Crystal  Space group  Method  Incompressibility [GPa]
RbInSb  C2/m, no. 12  r2SCAN+rVV10  24